Simulation summary

TlErMgBr6 [P-31c] was studied in HSE (remark: 4f levels left out), where its calculated band gap with spin-orbit coupling equals 4.36 eV and its calculated least direct gap with spin-orbit coupling equals 4.37 eV.
Ca2FeIrO6 (calcium iron iridium oxide) [P2_1/c, no. 14] was studied in r2SCAN+U, where its calculated band gap with spin-orbit coupling equals 0.19 eV.
Within HSE, PrBi2O4I [P4/mmm] (remark: 4f levels left out) is found to have a calculated band gap with spin-orbit coupling of 1.62 eV and a calculated least direct gap with spin-orbit coupling of 1.83 eV.
La2MgIrO6 (lanthanum magnesium iridium oxide) [R-3, no. 148] was studied in r²SCAN, where its calculated band gap with spin-orbit coupling equals 0.18 eV.
Within HSE, CsPbDyI6 [P312] (remark: 4f levels left out) is found to have a calculated band gap with spin-orbit coupling of 3.16 eV and a calculated least direct gap with spin-orbit coupling of 3.16 eV.